| formula | symmetry | system | theory | remark | result |
|---|---|---|---|---|---|
| PtNiGe2 | P21/m | (010) surface, 5.4 Å film | PBEsol | - | near-Fermi-level density of states (DOS, window half-width ≈ 0.2 eV) 0.521 states/eV per atom |
| W4Mo | Fmmm | (010) surface, 8.9 Å film | optB88-vdW | doubtful | near-Fermi-level density of states (DOS, window half-width ≈ 0.2 eV) 0.804 states/eV per atom |
| tetragonal AuIn (110) | P4/mmm | 13.4 Å thin film | r2SCAN | - | near-Fermi-level density of states (DOS, window half-width ≈ 0.2 eV) 0.312 states/eV per atom |
| Ta2TiC3 | Immm | (001) surface, 9.3 Å film | r2SCAN | - | near-Fermi-level density of states (DOS, window half-width ≈ 0.2 eV) 0.322 states/eV per atom |
| rhombohedral TaSTe | R3m | atomically thin sheet, 2-layer-thick film | rVV10 | - | near-Fermi-level density of states (DOS, window half-width ≈ 0.2 eV) 0.981 states/eV per atom |
| fcc cobalt metal (110) | - | 6.2 Å thin film | LDA | - | near-Fermi-level density of states (DOS, window half-width ≈ 0.2 eV) 1.289 states/eV per atom; spin polarization ratio near the Fermi energy -75.21 %; largest on-site spin moment 1.818 Bohr magnetons |
| Ru2ZnSi | P4/mmm | (110) surface, 6.2 Å film | PBE | - | near-Fermi-level density of states (DOS, window half-width ≈ 0.2 eV) 1.030 states/eV per atom |
| CoNiGeSi | - | (001) surface slab, ~9 Å thick, indexed on the ordered crystal's axes, outermost Co replaced by Ru | r2SCAN | - | near-Fermi-level density of states (DOS, window half-width ≈ 0.2 eV) 0.373 states/eV per atom |
| RuRh | C2 | (100) surface, 9.1 Å film | PBEsol | - | near-Fermi-level density of states (DOS, window half-width ≈ 0.2 eV) 1.242 states/eV per atom |
| monoclinic ordered PtGe0.5Si0.5 | P21/m | - | PBE | - | near-Fermi-level density of states (DOS, window half-width ≈ 0.2 eV) 0.264 states/eV per atom |
| tetragonal ScCo2Si2 (100) | I4/mmm | 5.6 Å thin film | LDA | - | near-Fermi-level density of states (DOS, window half-width ≈ 0.2 eV) 0.772 states/eV per atom |
| monoclinic AuBiTe4 (100) | P2/m | 17.6 Å thin film | PBEsol | - | near-Fermi-level density of states (DOS, window half-width ≈ 0.2 eV) 0.369 states/eV per atom |